Computed values

Calculations on CaGaAlTe4 (P4/nbm) with PET-OMat-S+D3(BJ) (machine-learned potential) yield a bulk modulus of 31 GPa.
Calculations on InGa₃PBi₃ (P3m1, No. 156) with PET-OMAD-S (machine-learned potential) yield a bulk modulus of 42 GPa.
With PET-OMat-S (machine-learned potential), we obtain for Ag₂B₂TeS₂Se (C2, No. 5) a bulk modulus of 69 GPa.
With DFT-PBEsol, we obtain for AgAlCl4 (I-4) a bulk modulus of 6 GPa.
With DFT-HSE06, we obtain for SrScZn₄ (Pmmm, No. 47) a bulk modulus of 47 GPa.
With DFT-PBEsol, we obtain for BeInAlS₄ (I4̄, No. 82) a bulk modulus of 51 GPa.
Calculations on AgHgBi2As2 (Pm) with DFT-r2SCAN yield a bulk modulus of 41 GPa.
With MACE-MPA-0 (machine-learned potential), we obtain for PtNiSi (P3m1) a bulk modulus of 166 GPa.
With PET-OMat-S+D3(BJ) (machine-learned potential), we obtain for Hg₂Ge₂P₃Sb (C2, No. 5) a bulk modulus of 63 GPa.
With DFT-PBEsol, we obtain for HfNbZnIn (P4mm, No. 99) a bulk modulus of 131 GPa.
With DFT-PBEsol, we obtain for NiCo₂SiGe (P6̄m2, No. 187) a bulk modulus of 205 GPa.
Calculations on ZnIn₃PTe₂Se₂ (P1, No. 1) with PET-MAD-S 1.6 (machine-learned potential) yield a bulk modulus of 33 GPa.